Simulation summary

Within RPBE, VPtSe4 (C2/m, no. 12) (-2.4% biaxial strain in the (100) plane) is found to have an average DOS within approximately ±0.2 eV of the Fermi level of 0.411 states/eV per atom, a spin polarization near EF of 58.75 % and a largest single-site spin moment (m_max) of 1.359 μ_B.
HAsTe3 (R-3, no. 148) was studied in PBE+D3(BJ), where its average DOS within approximately ±0.2 eV of the Fermi level equals 0.464 states/eV per atom.